low quartz (SiO2), S-S pair (S_O–S_O), charge +1, spin 1/2, about C2 symmetry, nucleus: S with 2 Si at 2.13 to 2.15 Å, part of the defect and with the most spin, mean of 2 alike by HSE06 (remark: the isotropic part lacks core polarization) => principal ³³S hyperfine value (smallest in size) 17.6 MHz, principal ³³S hyperfine value (middle in size) 18.6 MHz, principal ³³S hyperfine value (largest in size) 158 MHz